Computed values

* Mn3Al2Si3O12 [Ia-3d]: r2SCAN+U length of lattice vector a 11.623 Å; vs expt.: a = 11.61 Å (spessartine (garnet), 298 K)